* Pb3Hg2Te5 (space group R-3m): r2SCAN+rVV10 density of states N(E) averaged over approximately EF ± 0.2 eV 0.181 states/eV per atom
* RuNb3 (space group Cmcm, orthorhombic): r2SCAN+rVV10 density of states N(E) averaged over approximately EF ± 0.2 eV 0.570 states/eV per atom
* SnHgSTe (space group P4/mmm, tetragonal), under 2 GPa: r2SCAN meta-GGA density of states N(E) averaged over approximately EF ± 0.2 eV 0.232 states/eV per atom, average electron speed at the Fermi level 8.452 10⁵ m/s
* CuNi4Pt3 (space group I4/mmm, tetragonal), under 10 GPa: rMS-RPBEl density of states N(E) averaged over approximately EF ± 0.2 eV 1.184 states/eV per atom, electron spin polarization in an energy window around EF -58.90 %, largest local spin magnetic moment μ_spin 0.730 μ_B
* GaAlNi2Fe4 (space group P-4m2, tetragonal): r2SCAN-L density of states N(E) averaged over approximately EF ± 0.2 eV 0.429 states/eV per atom, electron spin polarization in an energy window around EF 3.72 %, largest local spin magnetic moment μ_spin 2.699 μ_B
* Ga6Mg2N (space group Fm-3m, cubic): WC (remark: doubtful) density of states N(E) averaged over approximately EF ± 0.2 eV 0.337 states/eV per atom
* In2ZnNb3 (space group P4/mmm, tetragonal), under 9 GPa: r2SCAN meta-GGA (remark: doubtful) density of states N(E) averaged over approximately EF ± 0.2 eV 0.370 states/eV per atom
* AlHg7 (space group Fm-3m, cubic): r2SCAN+SOC density of states N(E) averaged over approximately EF ± 0.2 eV 0.312 states/eV per atom
* Ni3Au2Zn3 (space group P-4m2), -1.5% uniaxial strain along [001]: LDA+SOC density of states N(E) averaged over approximately EF ± 0.2 eV 0.413 states/eV per atom
* Tl2VF4 (space group I4/mmm, tetragonal): GGA-PBEsol density of states N(E) averaged over approximately EF ± 0.2 eV 0.495 states/eV per atom, electron spin polarization in an energy window around EF 73.81 %, largest local spin magnetic moment μ_spin 1.933 μ_B
* Al4Cu2AgIr (space group P3m1, trigonal): r2SCAN meta-GGA density of states N(E) averaged over approximately EF ± 0.2 eV 0.220 states/eV per atom
* Pt3Ru (space group P4/nmm, tetragonal), under 2.5 GPa: r2SCAN meta-GGA density of states N(E) averaged over approximately EF ± 0.2 eV 1.231 states/eV per atom